{"compound": "PdO2", "space_group": "P-3m1", "method": "PET-MAD-S 1.6+D3(BJ) (machine-learned potential)", "G_VRH [GPa]": 46.35, "VRH-averaged elastic modulus E [GPa]": 115.1, "elastic stiffness constant C11 [GPa]": 304.6, "elastic stiffness constant C12 [GPa]": 95.43, "elastic stiffness constant C13 [GPa]": 42.34, "elastic stiffness constant C33 [GPa]": 36.81}